Simulation summary

1. CaLu7Bi8O32 (space group P1), (1-31) surface: r2SCAN E_surf 0.86 J/m^2
2. Hg3BeS4 (space group I-42m), (001) surface: r2SCAN+rVV10 E_surf 0.43 J/m^2
3. CsBaFe4As4 (space group Cmmm, #65), (010) surface: r2SCAN E_surf 0.51 J/m^2
4. Nb5Ru (space group Cmmm, #65), (151) surface: r2SCAN E_surf 2.61 J/m^2
5. Fe2Al3Si (space group P4mm), (111) surface: r2SCAN E_surf 1.85 J/m^2
6. Co6Ge2Si (space group Amm2), (100) surface: r2SCAN E_surf 1.70 J/m^2
7. CdInAsS (space group Pmn21, #31), (100) surface: r2SCAN E_surf 0.50 J/m^2
8. Pt2CuIn (space group P4/mmm, #123), (101) surface: r2SCAN E_surf 1.52 J/m^2
9. CuBe4Al (space group F-43m, #216), (110) surface: r2SCAN E_surf 1.76 J/m^2
10. Hg2TeS (space group Pna21, #33), (010) surface: r2SCAN+rVV10 (remark: perhaps lowered by a distortion) E_surf 0.26 J/m^2
11. Cd4ZnTe5 (space group I-4m2, #119), (001) surface: r2SCAN+rVV10 E_surf 0.45 J/m^2
12. Hf6OsBi2 (space group P-62m, #189), (10-10) surface: r2SCAN E_surf 1.22 J/m^2
13. TiPdGe (space group Pnma, #62), (210) surface: r2SCAN E_surf 1.55 J/m^2
14. MgBeSn2As4 (space group I-4, #82), (102) surface: r2SCAN+rVV10 E_surf 0.86 J/m^2
15. Zr2Se (space group Pnnm), (100) surface: r2SCAN+rVV10 E_surf 1.40 J/m^2
16. BiTa7O19 (space group P-6c2), (10-11) surface: r2SCAN E_surf 1.22 J/m^2